Simulation summary

1. orthorhombic Fe2Nb2O7 (#46): PBE+U formation energy -2.42 eV per atom
2. Lu4PtCd (F-43m): r2SCAN (remark: doubtful: it includes the strain energy of another functional's geometry) formation energy -0.70 eV per atom
3. AuGaO2 (P63/mmc): SevenNet-0 (machine-learned potential) formation energy -1.19 eV per atom
4. NbVCN (Pmm2): PET-OMat-S (machine-learned potential) formation energy -0.68 eV per atom
5. tetragonal Sr2SnTiO6 (#99): PBE formation energy -2.67 eV per atom
6. orthorhombic Fe6Co5Ni (#47): rSCAN (remark: doubtful: it includes the strain energy of another functional's geometry) formation energy -0.16 eV per atom
7. orthorhombic ScGaAlN3 (#65): SevenNet-l3i5 (machine-learned potential) formation energy -0.99 eV per atom
8. monoclinic ScNbVMo (#6): r2SCAN+rVV10 (remark: doubtful: it includes the strain energy of another functional's geometry) formation energy 0.17 eV per atom
9. hexagonal ordered Ge0.75Si0.25 (#186): PBE formation energy 0.03 eV per atom
10. 27R-silicon carbide: PET-MAD-S 1.6 (machine-learned potential) formation energy -0.34 eV per atom; vs measured: SiC (β, cubic, F-43m): formation enthalpy = -65.3 kJ/mol (298 K)
11. LaGa2Al2 (I4/mmm): SevenNet-0 (machine-learned potential) formation energy -0.51 eV per atom
12. GaInN2 (P4/mmm): PET-MAD-S 1.6 (machine-learned potential) formation energy 0.05 eV per atom
13. monoclinic Mn2CrO4 (#9): PBE+U formation energy -2.19 eV per atom
14. hexagonal Co6TaGeSi (#174), spins ferromagnetic: PBEsol formation energy -0.17 eV per atom
15. tetragonal TiTa3Co8 (#115): PBEsol formation energy -0.28 eV per atom
16. cubic Ge2ZrTiO6 (#225): PBEsol formation energy -2.11 eV per atom
17. monoclinic ordered NiGe0.25Si0.75 (#6): PBEsol (remark: doubtful: it includes the strain energy of another functional's geometry) formation energy -0.52 eV per atom
18. tetragonal NaSi5 (#113): PBEsol+D3(BJ) (remark: doubtful: it includes the strain energy of another functional's geometry) formation energy 0.07 eV per atom
19. SrMnSO2 (P4/mmm): r2SCAN (remark: doubtful: it includes the strain energy of another functional's geometry) formation energy -1.83 eV per atom
20. Ge3Si3N8 (P-6): PBE formation energy -0.60 eV per atom
21. monoclinic SnGeS2Se2 (#6): LDA formation energy -0.30 eV per atom
22. SnGeSb4Se8 (P2/m): rSCAN (remark: doubtful: it includes the strain energy of another functional's geometry) formation energy -0.06 eV per atom
23. orthorhombic La3NbO7 (#65): PBE formation energy -3.28 eV per atom
24. orthorhombic RuB4 (ruthenium tetraboride) (#58): revTPSS formation energy -0.02 eV per atom